Simulation summary

We ran DFT (PBE) on the (010) surface of SrGa2Al2 in C2/m (8.8 Å film) and found that its WF is 3.93 eV.